Computed values

Crystal & Space group & System & Method & Remark & Result \\
\hline
Mo$_{3}$Al & Pm$\bar{3}$n & Li diffusing by the vacancy mechanism, occupying the Mo lattice site, associated with a missing Mo atom & PBEsol on r2SCAN geometries & not checked against measurements & solute–vacancy binding energy (positive = attractive) 0.76 eV \\
gas-phase dissociation Pt(vtms)(CO)2 → Pt(vtms)(CO) + CO & - & vtms: vinyltrimethylsilane & r2SCAN-D4//ωB97X-D3(BJ) & not checked against measurements & dissociation energy at 0 K 1.57 eV \\